Relaxed structures from a DFT study of RuCl2(CO)3 adsorbed on Ru/Si-terminated CsCl-type RuSi(110) precovered with 5.1 Cl per nm²

They can include metastable forms and reference structures, such as a clean host or a free molecule. Learned potentials proposed many of the starting structures, and made any amorphous part.

A slab (Cl5Ru32Si32), relaxed in rev-vdW-DF2 with the first 32 atoms held:
69
Lattice="10.1525 0 0 -3.3842 9.5719 0 0 0 22.5" pbc="T T F"
Ru 0.846 1.196 6
Si 3.384 1.196 6
Ru 5.922 1.196 6
Si 8.46 1.196 6
Si 0 3.59 6
Ru 2.538 3.59 6
Si 5.076 3.59 6
Ru 7.614 3.59 6
Ru -0.846 5.982 6
Si 1.692 5.982 6
Ru 4.23 5.982 6
Si 6.768 5.982 6
Si -1.692 8.375 6
Ru 0.846 8.375 6
Si 3.384 8.375 6
Ru 5.922 8.375 6
Si 0 0 8.072
Ru 2.538 0 8.072
Si 5.076 0 8.072
Ru 7.614 0 8.072
Ru -0.846 2.393 8.072
Si 1.692 2.393 8.072
Ru 4.23 2.393 8.072
Si 6.768 2.393 8.072
Si -1.692 4.786 8.072
Ru 0.846 4.786 8.072
Si 3.384 4.786 8.072
Ru 5.922 4.786 8.072
Ru -2.538 7.179 8.072
Si 0 7.179 8.072
Ru 2.538 7.179 8.072
Si 5.076 7.179 8.072
Ru 0.854 1.195 10.1
Ru 5.902 1.212 10.133
Ru 2.563 3.572 10.117
Ru 7.606 3.591 10.098
Ru -0.841 5.975 10.089
Ru 4.226 5.981 10.126
Si 6.76 5.981 10.147
Ru 0.842 8.387 10.104
Ru 5.893 8.382 10.078
Si 3.381 1.184 10.22
Si 8.466 1.196 10.159
Si 0.005 3.589 10.204
Si 5.089 3.588 10.203
Si 1.695 5.992 10.154
Si -1.707 8.381 10.174
Si 3.376 8.395 10.215
Ru 9.321 2.338 12.133
Ru 0.865 4.868 12.141
Ru 7.588 7.141 12.087
Ru 7.706 0.046 12.167
Si 1.66 2.419 12.17
Ru 4.207 2.373 12.238
Si 3.48 4.715 12.193
Si -1.619 4.753 12.199
Ru 6.006 4.818 12.153
Si -0.054 7.187 12.197
Ru 2.47 7.164 12.156
Si 5.018 7.285 12.235
Ru -0.842 9.511 12.164
Si 1.71 9.524 12.229
Si 6.712 2.483 12.273
Si -3.339 9.545 12.356
Cl 7.726 1.624 14.217
Cl 2.471 5.491 14.16
Cl 5.954 6.363 14.214
Cl 1.18 0.06 14.366
Cl 4.17 2.318 14.609

A slab (Cl5Ru32Si32), relaxed in rev-vdW-DF2 with the first 32 atoms held:
69
Lattice="10.1525 0 0 -3.3842 9.5719 0 0 0 22.5" pbc="T T F"
Ru 0.846 1.196 6
Si 3.384 1.196 6
Ru 5.922 1.196 6
Si 8.46 1.196 6
Si 0 3.59 6
Ru 2.538 3.59 6
Si 5.076 3.59 6
Ru 7.614 3.59 6
Ru -0.846 5.982 6
Si 1.692 5.982 6
Ru 4.23 5.982 6
Si 6.768 5.982 6
Si -1.692 8.375 6
Ru 0.846 8.375 6
Si 3.384 8.375 6
Ru 5.922 8.375 6
Si 0 0 8.072
Ru 2.538 0 8.072
Si 5.076 0 8.072
Ru 7.614 0 8.072
Ru -0.846 2.393 8.072
Si 1.692 2.393 8.072
Ru 4.23 2.393 8.072
Si 6.768 2.393 8.072
Si -1.692 4.786 8.072
Ru 0.846 4.786 8.072
Si 3.384 4.786 8.072
Ru 5.922 4.786 8.072
Ru -2.538 7.179 8.072
Si 0 7.179 8.072
Ru 2.538 7.179 8.072
Si 5.076 7.179 8.072
Ru 0.86 1.193 10.126
Ru 5.923 1.197 10.108
Ru 2.546 3.577 10.126
Ru 7.629 3.585 10.085
Ru -0.837 5.969 10.085
Ru 4.233 5.975 10.082
Si 6.777 5.976 10.142
Ru 0.846 8.375 10.107
Ru 5.931 8.374 10.082
Si 3.38 1.2 10.226
Si 8.461 1.206 10.157
Si 0.004 3.586 10.224
Si 5.088 3.579 10.185
Si 1.683 5.978 10.157
Si -1.678 8.368 10.185
Si 3.388 8.373 10.197
Ru 7.641 0.054 12.131
Ru 5.921 4.851 12.107
Ru 2.495 7.136 12.131
Ru 7.554 7.157 12.107
Si 1.668 2.41 12.235
Ru 4.229 2.432 12.182
Ru 9.216 2.372 12.166
Ru 0.836 4.878 12.166
Si 5.013 7.223 12.153
Si 1.728 9.546 12.151
Ru -0.883 9.56 12.182
Si 6.72 2.436 12.327
Si -1.622 4.736 12.278
Si 3.45 4.758 12.262
Si -0.056 7.211 12.328
Si -3.336 9.519 12.262
Cl 9.15 0.788 14.245
Cl 2.309 5.47 14.244
Cl 7.417 5.522 14.217
Cl 5.546 2.269 14.372
Cl -0.292 8.373 14.372

A slab (Cl5Ru32Si32), relaxed in rev-vdW-DF2 with the first 32 atoms held:
69
Lattice="10.1525 0 0 -3.3842 9.5719 0 0 0 22.5" pbc="T T F"
Ru 0.846 1.196 6
Si 3.384 1.196 6
Ru 5.922 1.196 6
Si 8.46 1.196 6
Si 0 3.59 6
Ru 2.538 3.59 6
Si 5.076 3.59 6
Ru 7.614 3.59 6
Ru -0.846 5.982 6
Si 1.692 5.982 6
Ru 4.23 5.982 6
Si 6.768 5.982 6
Si -1.692 8.375 6
Ru 0.846 8.375 6
Si 3.384 8.375 6
Ru 5.922 8.375 6
Si 0 0 8.072
Ru 2.538 0 8.072
Si 5.076 0 8.072
Ru 7.614 0 8.072
Ru -0.846 2.393 8.072
Si 1.692 2.393 8.072
Ru 4.23 2.393 8.072
Si 6.768 2.393 8.072
Si -1.692 4.786 8.072
Ru 0.846 4.786 8.072
Si 3.384 4.786 8.072
Ru 5.922 4.786 8.072
Ru -2.538 7.179 8.072
Si 0 7.179 8.072
Ru 2.538 7.179 8.072
Si 5.076 7.179 8.072
Ru 0.835 1.192 10.106
Ru 5.941 1.183 10.133
Si -0.001 3.585 10.144
Ru 2.546 3.561 10.07
Ru 7.619 3.587 10.115
Ru -0.865 5.997 10.083
Ru 4.229 5.988 10.1
Ru 0.861 8.379 10.101
Ru 5.901 8.393 10.125
Si 3.394 1.201 10.214
Si 8.469 1.2 10.206
Si 5.067 3.598 10.164
Si 1.705 5.972 10.164
Si 6.766 5.99 10.211
Si -1.69 8.381 10.152
Si 3.378 8.369 10.224
Ru 0.845 4.755 12.064
Ru 5.862 4.771 12.145
Ru -0.836 9.512 12.143
Si 6.851 2.342 12.197
Ru -0.765 2.436 12.158
Si 1.756 2.374 12.181
Ru 4.224 2.491 12.166
Si 0.027 7.141 12.164
Si 5.114 7.15 12.172
Ru -2.458 7.228 12.158
Ru 2.478 7.166 12.165
Si 1.647 9.571 12.231
Ru 4.218 9.55 12.242
Si 10.081 0.093 12.263
Si 8.415 4.881 12.299
Si 3.345 4.823 12.404
Cl 5.795 3.05 14.175
Cl -2.392 8.843 14.203
Cl -0.942 3.881 14.273
Cl 2.99 5.923 14.391
Cl 4.16 9.508 14.612

A slab (Cl5Ru32Si32), relaxed in rev-vdW-DF2 with the first 32 atoms held:
69
Lattice="10.1525 0 0 -3.3842 9.5719 0 0 0 22.5" pbc="T T F"
Ru 0.846 1.196 6
Si 3.384 1.196 6
Ru 5.922 1.196 6
Si 8.46 1.196 6
Si 0 3.59 6
Ru 2.538 3.59 6
Si 5.076 3.59 6
Ru 7.614 3.59 6
Ru -0.846 5.982 6
Si 1.692 5.982 6
Ru 4.23 5.982 6
Si 6.768 5.982 6
Si -1.692 8.375 6
Ru 0.846 8.375 6
Si 3.384 8.375 6
Ru 5.922 8.375 6
Si 0 0 8.072
Ru 2.538 0 8.072
Si 5.076 0 8.072
Ru 7.614 0 8.072
Ru -0.846 2.393 8.072
Si 1.692 2.393 8.072
Ru 4.23 2.393 8.072
Si 6.768 2.393 8.072
Si -1.692 4.786 8.072
Ru 0.846 4.786 8.072
Si 3.384 4.786 8.072
Ru 5.922 4.786 8.072
Ru -2.538 7.179 8.072
Si 0 7.179 8.072
Ru 2.538 7.179 8.072
Si 5.076 7.179 8.072
Ru 0.859 1.188 10.122
Ru 5.923 1.204 10.101
Ru 2.551 3.58 10.122
Ru 7.627 3.577 10.079
Ru -0.83 5.974 10.079
Ru 4.228 5.97 10.09
Si 6.783 5.972 10.146
Ru 0.839 8.372 10.101
Si 3.387 8.374 10.14
Ru 5.933 8.382 10.09
Si 3.382 1.198 10.216
Si 8.458 1.21 10.22
Si 0.001 3.589 10.164
Si 5.085 3.58 10.19
Si 1.678 5.98 10.22
Si -1.68 8.371 10.19
Si 5.036 0.028 12.106
Ru 5.919 4.821 12.109
Ru 2.546 7.237 12.128
Ru 7.581 7.171 12.109
Ru 4.178 9.545 12.128
Si 10.116 0.026 12.196
Ru -0.857 2.466 12.17
Ru 4.233 2.45 12.19
Ru 0.773 4.771 12.17
Si 3.348 4.812 12.196
Si 8.44 4.801 12.218
Si 5.104 7.159 12.214
Ru -0.899 9.55 12.19
Si 1.756 2.348 12.299
Si 6.791 2.361 12.427
Si 0.038 7.168 12.426
Cl 4.085 7.88 14.231
Cl 0.609 3.159 14.26
Cl 7.457 5.492 14.255
Cl 5.505 2.331 14.394
Cl -0.365 8.389 14.394

A slab (C3Cl7O3Ru33Si32), relaxed in rev-vdW-DF2 with the first 32 atoms held:
78
Lattice="10.1525 0 0 -3.3842 9.5719 0 0 0 27.5" pbc="T T F"
Ru 0.846 1.196 6
Si 3.384 1.196 6
Ru 5.922 1.196 6
Si 8.46 1.196 6
Si 0 3.59 6
Ru 2.538 3.59 6
Si 5.076 3.59 6
Ru 7.614 3.59 6
Ru -0.846 5.982 6
Si 1.692 5.982 6
Ru 4.23 5.982 6
Si 6.768 5.982 6
Si -1.692 8.375 6
Ru 0.846 8.375 6
Si 3.384 8.375 6
Ru 5.922 8.375 6
Si 0 0 8.072
Ru 2.538 0 8.072
Si 5.076 0 8.072
Ru 7.614 0 8.072
Ru -0.846 2.393 8.072
Si 1.692 2.393 8.072
Ru 4.23 2.393 8.072
Si 6.768 2.393 8.072
Si -1.692 4.786 8.072
Ru 0.846 4.786 8.072
Si 3.384 4.786 8.072
Ru 5.922 4.786 8.072
Ru -2.538 7.179 8.072
Si 0 7.179 8.072
Ru 2.538 7.179 8.072
Si 5.076 7.179 8.072
Ru 2.519 3.573 10.035
Ru 4.251 6.014 10.047
Ru 0.875 1.168 10.117
Ru 5.928 1.208 10.127
Ru 7.628 3.599 10.066
Ru -0.806 5.981 10.088
Ru 0.831 8.389 10.126
Ru 5.919 8.39 10.077
Si 3.37 1.233 10.249
Si 8.456 1.216 10.193
Si 0.017 3.585 10.194
Si 5.025 3.615 10.214
Si 1.751 5.925 10.217
Si 6.778 5.974 10.17
Si -1.694 8.364 10.156
Si 3.386 8.359 10.184
Ru 9.255 2.445 12.135
Ru 5.897 4.828 12.122
Si -0.001 7.133 12.148
Ru -2.518 7.219 12.111
Si 0.019 0.001 12.17
Si 5.073 0.001 12.162
Ru 4.16 2.495 12.176
Ru 0.871 4.761 12.172
Ru 2.574 7.149 12.153
Si 5.045 7.111 12.177
Ru 4.273 9.541 12.157
Ru 2.533 0.021 12.288
Si 8.395 4.741 12.345
Si 6.731 2.325 12.379
Si 1.653 2.39 12.525
Si 3.387 4.829 12.931
Cl 5.492 2.073 14.282
Cl 7.178 4.698 14.303
C 2.705 0.143 14.424
Cl 0.242 2.189 14.364
Cl 1.87 7.973 14.438
Cl 0.171 5.308 14.543
Ru -0.57 7.711 14.514
Cl 4.558 9.499 14.504
C -2.433 7.588 14.863
Cl 3.534 4.875 15.022
O 2.826 1.037 15.18
O 6.692 7.596 15.391
C -0.344 7.774 16.448
O -0.208 7.839 17.581

A slab (C3Cl7O3Ru33Si32), relaxed in rev-vdW-DF2 with the first 32 atoms held:
78
Lattice="10.1525 0 0 -3.3842 9.5719 0 0 0 27.5" pbc="T T F"
Ru 0.846 1.196 6
Si 3.384 1.196 6
Ru 5.922 1.196 6
Si 8.46 1.196 6
Si 0 3.59 6
Ru 2.538 3.59 6
Si 5.076 3.59 6
Ru 7.614 3.59 6
Ru -0.846 5.982 6
Si 1.692 5.982 6
Ru 4.23 5.982 6
Si 6.768 5.982 6
Si -1.692 8.375 6
Ru 0.846 8.375 6
Si 3.384 8.375 6
Ru 5.922 8.375 6
Si 0 0 8.072
Ru 2.538 0 8.072
Si 5.076 0 8.072
Ru 7.614 0 8.072
Ru -0.846 2.393 8.072
Si 1.692 2.393 8.072
Ru 4.23 2.393 8.072
Si 6.768 2.393 8.072
Si -1.692 4.786 8.072
Ru 0.846 4.786 8.072
Si 3.384 4.786 8.072
Ru 5.922 4.786 8.072
Ru -2.538 7.179 8.072
Si 0 7.179 8.072
Ru 2.538 7.179 8.072
Si 5.076 7.179 8.072
Ru 7.597 3.586 10.027
Ru 0.886 1.139 10.104
Ru 5.924 1.176 10.065
Si 8.48 1.201 10.116
Ru 2.505 3.572 10.113
Si 5.049 3.594 10.145
Ru -0.812 6.009 10.062
Ru 4.149 6.008 10.143
Ru 5.938 8.327 10.115
Si 3.374 1.196 10.176
Si -0.014 3.642 10.194
Si 6.818 5.952 10.201
Si -1.687 8.341 10.221
Ru 0.846 8.38 10.162
Si 3.381 8.369 10.209
Si 1.675 5.98 10.256
Ru 7.651 0.09 12.085
Ru 4.21 2.374 12.097
Ru 9.281 2.409 12.054
Si 6.789 2.467 12.089
Ru 5.888 4.745 12.088
Si 0.043 0.012 12.202
Si 5.101 0.054 12.152
Ru 0.77 4.783 12.216
Si -0.064 7.109 12.244
Ru 7.65 7.06 12.185
Si 5.099 7.243 12.247
Ru 2.476 0.023 12.335
Si 3.344 4.823 12.314
Ru 2.518 7.272 12.312
Si 1.714 2.409 12.379
Si 8.332 4.645 12.881
Cl 8.992 0.804 14.134
Cl 4.47 4.712 14.269
Cl 6.397 7.297 14.313
C 2.308 0.124 14.409
Cl 1.295 3.525 14.362
Cl 5.106 1.549 14.512
Ru 0.773 8.78 14.629
Cl 2.923 7.509 14.682
Cl 8.01 4.191 14.919
O 1.544 0.508 15.219
C 0.042 7.186 15.263
O -0.31 6.27 15.863
C 0.758 9.299 16.442
O 4.097 0.062 17.538

A slab (C3Cl7O3Ru33Si32), relaxed in rev-vdW-DF2 with the first 32 atoms held:
78
Lattice="10.1525 0 0 -3.3842 9.5719 0 0 0 27.5" pbc="T T F"
Ru 0.846 1.196 6
Si 3.384 1.196 6
Ru 5.922 1.196 6
Si 8.46 1.196 6
Si 0 3.59 6
Ru 2.538 3.59 6
Si 5.076 3.59 6
Ru 7.614 3.59 6
Ru -0.846 5.982 6
Si 1.692 5.982 6
Ru 4.23 5.982 6
Si 6.768 5.982 6
Si -1.692 8.375 6
Ru 0.846 8.375 6
Si 3.384 8.375 6
Ru 5.922 8.375 6
Si 0 0 8.072
Ru 2.538 0 8.072
Si 5.076 0 8.072
Ru 7.614 0 8.072
Ru -0.846 2.393 8.072
Si 1.692 2.393 8.072
Ru 4.23 2.393 8.072
Si 6.768 2.393 8.072
Si -1.692 4.786 8.072
Ru 0.846 4.786 8.072
Si 3.384 4.786 8.072
Ru 5.922 4.786 8.072
Ru -2.538 7.179 8.072
Si 0 7.179 8.072
Ru 2.538 7.179 8.072
Si 5.076 7.179 8.072
Ru 7.604 3.579 10.035
Ru 0.889 1.134 10.103
Ru 5.927 1.18 10.073
Si 8.489 1.197 10.119
Ru 2.495 3.575 10.119
Ru -0.836 6.021 10.075
Ru 5.945 8.328 10.091
Si 3.377 1.204 10.177
Si -0.022 3.637 10.207
Si 5.057 3.594 10.152
Si 6.815 5.943 10.219
Ru 4.15 5.997 10.155
Si -1.692 8.356 10.216
Ru 0.848 8.377 10.159
Si 3.373 8.372 10.198
Si 1.663 5.975 10.268
Si 5.111 0.065 12.145
Ru 7.651 0.076 12.079
Ru 4.211 2.397 12.104
Ru 9.307 2.37 12.064
Si 6.802 2.456 12.107
Ru 5.925 4.729 12.111
Si 5.066 7.22 12.097
Ru 0.734 4.794 12.222
Si -0.074 7.116 12.227
Ru 7.581 7.147 12.235
Ru 2.513 0.022 12.324
Ru 2.513 7.276 12.313
Si -3.327 9.549 12.273
Si 1.728 2.42 12.361
Si 3.367 4.813 12.351
Si 8.334 4.603 12.91
Cl 9.047 0.583 14.168
Cl 1.344 3.53 14.341
Cl 4.624 4.882 14.286
C 2.385 0.171 14.407
Cl 5.082 1.616 14.506
Cl 7.243 7.222 14.582
Ru 0.844 8.794 14.601
Cl 3.018 7.583 14.663
Cl 8.146 4.036 14.931
O 1.671 0.647 15.21
C 0.208 7.136 15.2
O -0.011 6.16 15.765
C 0.784 9.272 16.427
O 4.1 0.008 17.528

A slab (C3Cl7O3Ru33Si32), relaxed in rev-vdW-DF2 with the first 32 atoms held:
78
Lattice="10.1525 0 0 -3.3842 9.5719 0 0 0 27.5" pbc="T T F"
Ru 0.846 1.196 6
Si 3.384 1.196 6
Ru 5.922 1.196 6
Si 8.46 1.196 6
Si 0 3.59 6
Ru 2.538 3.59 6
Si 5.076 3.59 6
Ru 7.614 3.59 6
Ru -0.846 5.982 6
Si 1.692 5.982 6
Ru 4.23 5.982 6
Si 6.768 5.982 6
Si -1.692 8.375 6
Ru 0.846 8.375 6
Si 3.384 8.375 6
Ru 5.922 8.375 6
Si 0 0 8.072
Ru 2.538 0 8.072
Si 5.076 0 8.072
Ru 7.614 0 8.072
Ru -0.846 2.393 8.072
Si 1.692 2.393 8.072
Ru 4.23 2.393 8.072
Si 6.768 2.393 8.072
Si -1.692 4.786 8.072
Ru 0.846 4.786 8.072
Si 3.384 4.786 8.072
Ru 5.922 4.786 8.072
Ru -2.538 7.179 8.072
Si 0 7.179 8.072
Ru 2.538 7.179 8.072
Si 5.076 7.179 8.072
Ru 0.781 1.197 10.048
Ru 5.914 1.179 10.025
Ru 2.556 3.591 10.039
Ru 7.638 3.644 10.044
Ru -0.821 6.008 10.133
Ru 4.244 5.967 10.088
Ru 5.968 8.321 10.128
Ru 0.827 8.405 10.111
Si 3.346 1.21 10.208
Si 8.396 1.249 10.2
Si 5.104 3.535 10.214
Si 0.027 3.561 10.209
Si 1.717 5.954 10.177
Si 6.753 5.962 10.241
Si -1.683 8.394 10.173
Si 3.393 8.375 10.158
Ru 7.579 0.01 12.109
Si 10.136 0.012 12.13
Ru 2.385 0.054 12.138
Ru 2.567 7.185 12.075
Ru 4.278 2.281 12.153
Ru 9.187 2.451 12.157
Ru 0.938 4.695 12.158
Ru 5.9 4.695 12.17
Si 8.387 4.734 12.158
Si 0.029 7.198 12.155
Si 3.355 4.739 12.279
Ru -2.51 7.105 12.303
Si 5.123 0.009 12.357
Si 5.132 7.237 12.371
Si 1.567 2.345 12.863
Si 6.709 2.311 12.905
Cl 4.413 5.138 14.26
Cl 4.837 8.545 14.331
Cl -0.121 2.196 14.448
Cl 3.193 2.27 14.445
C 7.671 6.704 14.418
Cl 0.528 5.408 14.481
Cl 1.599 8.677 14.531
Ru -0.688 7.597 14.637
Cl 6.679 2.351 15.01
O 6.94 6.147 15.154
C -1.571 9.095 15.332
O 1.287 0.277 16.025
C -0.55 7.133 16.482
O -0.495 6.811 17.581

A slab (C3Cl7O3Ru33Si32), relaxed in rev-vdW-DF2 with the first 32 atoms held:
78
Lattice="10.1525 0 0 -3.3842 9.5719 0 0 0 27.5" pbc="T T F"
Ru 0.846 1.196 6
Si 3.384 1.196 6
Ru 5.922 1.196 6
Si 8.46 1.196 6
Si 0 3.59 6
Ru 2.538 3.59 6
Si 5.076 3.59 6
Ru 7.614 3.59 6
Ru -0.846 5.982 6
Si 1.692 5.982 6
Ru 4.23 5.982 6
Si 6.768 5.982 6
Si -1.692 8.375 6
Ru 0.846 8.375 6
Si 3.384 8.375 6
Ru 5.922 8.375 6
Si 0 0 8.072
Ru 2.538 0 8.072
Si 5.076 0 8.072
Ru 7.614 0 8.072
Ru -0.846 2.393 8.072
Si 1.692 2.393 8.072
Ru 4.23 2.393 8.072
Si 6.768 2.393 8.072
Si -1.692 4.786 8.072
Ru 0.846 4.786 8.072
Si 3.384 4.786 8.072
Ru 5.922 4.786 8.072
Ru -2.538 7.179 8.072
Si 0 7.179 8.072
Ru 2.538 7.179 8.072
Si 5.076 7.179 8.072
Ru 4.236 5.97 10.049
Ru 0.86 1.188 10.117
Ru 5.944 1.177 10.077
Ru 2.514 3.588 10.098
Si 5.071 3.597 10.142
Ru 7.627 3.595 10.102
Ru -0.862 5.987 10.118
Ru 0.846 8.383 10.111
Ru 5.94 8.377 10.112
Si 3.387 1.188 10.179
Si 8.464 1.191 10.172
Si 0.008 3.596 10.218
Si 1.715 5.99 10.159
Si 6.74 6.009 10.224
Si -1.697 8.371 10.221
Si 3.414 8.36 10.203
Ru 4.215 2.419 12.079
Ru 5.842 4.793 12.132
Si -0.004 7.198 12.134
Ru 2.589 7.183 12.116
Ru 2.548 0.045 12.183
Ru 7.626 0.089 12.202
Ru 9.265 2.349 12.174
Si 1.644 2.394 12.19
Si 6.721 2.422 12.19
Si 8.468 4.742 12.175
Ru 0.841 4.885 12.16
Ru 7.583 7.153 12.244
Si -3.332 9.515 12.201
Si 3.386 4.806 12.276
Si 5.132 0.005 12.362
Si 5.099 7.251 12.655
Cl 5.885 3.268 14.236
Cl 8.567 1.13 14.295
Cl 2.199 4.911 14.316
Cl 0.551 9.52 14.335
Cl -1.906 6.51 14.614
Cl 4.884 7.333 15.028
Cl -2.581 9.435 16.071
Ru 6.873 7.192 16.518
C 6.373 5.393 16.925
O 6.085 4.337 17.265
C -1.733 7.128 17.59
C 5.828 7.887 17.931
O -0.789 7.1 18.236
O 5.205 8.333 18.782

A slab (Cl5Ru32Si32), relaxed in rev-vdW-DF2 with the first 32 atoms held:
69
Lattice="10.1525 0 0 -3.3842 9.5719 0 0 0 27.5" pbc="T T F"
Ru 0.846 1.196 6
Si 3.384 1.196 6
Ru 5.922 1.196 6
Si 8.46 1.196 6
Si 0 3.59 6
Ru 2.538 3.59 6
Si 5.076 3.59 6
Ru 7.614 3.59 6
Ru -0.846 5.982 6
Si 1.692 5.982 6
Ru 4.23 5.982 6
Si 6.768 5.982 6
Si -1.692 8.375 6
Ru 0.846 8.375 6
Si 3.384 8.375 6
Ru 5.922 8.375 6
Si 0 0 8.072
Ru 2.538 0 8.072
Si 5.076 0 8.072
Ru 7.614 0 8.072
Ru -0.846 2.393 8.072
Si 1.692 2.393 8.072
Ru 4.23 2.393 8.072
Si 6.768 2.393 8.072
Si -1.692 4.786 8.072
Ru 0.846 4.786 8.072
Si 3.384 4.786 8.072
Ru 5.922 4.786 8.072
Ru -2.538 7.179 8.072
Si 0 7.179 8.072
Ru 2.538 7.179 8.072
Si 5.076 7.179 8.072
Ru 0.835 1.194 10.106
Ru 5.94 1.178 10.129
Ru 2.556 3.564 10.066
Ru 7.626 3.567 10.077
Ru -0.865 5.987 10.099
Ru 4.21 5.996 10.105
Ru 0.866 8.364 10.095
Ru 5.919 8.383 10.122
Si 3.386 1.196 10.189
Si 8.472 1.203 10.221
Si 0.005 3.577 10.156
Si 5.071 3.576 10.158
Si 1.697 5.973 10.17
Si 6.769 5.979 10.177
Si -1.693 8.383 10.188
Si 3.375 8.372 10.226
Ru 2.546 0.005 12.13
Ru 0.839 4.767 12.075
Ru 5.883 4.774 12.083
Si 0.016 0.007 12.226
Si 5.055 0.015 12.211
Ru -0.85 2.481 12.162
Ru 4.211 2.466 12.168
Si -0.014 7.201 12.157
Ru 2.459 7.179 12.179
Si 5.078 7.188 12.168
Ru 7.57 7.177 12.171
Ru 4.24 9.566 12.228
Si 6.844 2.4 12.278
Si 3.341 4.794 12.311
Si 8.419 4.793 12.302
Si 1.749 2.38 12.374
Cl 5.681 2.959 14.228
Cl 0.526 2.77 14.316
Cl -1.996 5.946 14.327
Cl 3.029 5.878 14.326
Cl 4.287 9.517 14.598
